Computed values

## F-43m SiGe with [Al_Si] = 1.5×10²¹ cm⁻³ (6.25% of Si sites), chemically ordered alloy, periodic neutral impurities, r2SCAN lattice of the undoped host, spin-orbit coupling neglected
HSE06 on r2SCAN geometries results
remark: this method missed its lab check
optical hole mass with E_F shifted rigidly in the undoped host bands to give the same hole count: 0.349 m_e
unscreened plasmon energy of the undoped host at matched hole density in the rigid-band approximation (RBA): 2.41 eV

## DEA reaction of an isolated La(SH) molecule yielding La⁻ and neutral SH
PBE0-D3(BJ)//ωB97X-D3(BJ) results
remark: not checked against measurements; an atom's spin-orbit lowering may be too small
0 K thermochemical threshold energy: 3.40 eV

## Rb₃Au₇ in Cmmm, orthorhombic, r2SCAN cell and atomic positions, with b > c > a
hybrid DFT (HSE06) results
Sharvin conductance per unit area through the (001) plane: 0.305 ×10¹⁵ S/m²
Sharvin conductance per unit area through the (100) plane: 0.133 ×10¹⁵ S/m²
Sharvin conductance per unit area through the (010) plane: 0.165 ×10¹⁵ S/m²
Sharvin conductance per unit area through the (110) plane: 0.148 ×10¹⁵ S/m²
Sharvin conductance per unit area through the (101) plane: 0.228 ×10¹⁵ S/m²
Sharvin conductance per unit area through the (011) plane: 0.275 ×10¹⁵ S/m²

## gas-phase reaction B(vinyl)Cl2 → BHCl2 + C2H2
transition-state theory on ωB97M-V//PBE0-D3(BJ) results
remark: not checked against measurements
base-10 logarithm of the high-pressure limiting rate constant (in s⁻¹) at 200 °C: -14.3
base-10 logarithm of the high-pressure limiting rate constant (in s⁻¹) at 300 °C: -9.5
base-10 logarithm of the high-pressure limiting rate constant (in s⁻¹) at 400 °C: -6.0